Simulation summary

Formula & Space group & Theory & DOS near EF (about ±0.2 eV) [states/eV per atom] & Fermi-surface average of vF [10⁵ m/s] \\
\hline
WCr2 & I4/mmm & SCAN+rVV10 & 0.562 & 5.379 \\